Calculated properties

* MeOH adsorbed on bare TiN(111), ending in Ti, adsorbed without dissociation, 1.08/nm²: r²SCAN+rVV10 (remark: the slab's magnetism is unchecked; the slab's magnetism is probably much exaggerated; at best metastable, as a reacted form is lower in r2SCAN+rVV10) shortest bond from adsorbate O to surface Ti 2.29 Å, largest change in C-O bond length on adsorption 0.047 Å, largest change in O-H bond length on adsorption 0.027 Å, largest change in C-H bond length on adsorption -0.007 Å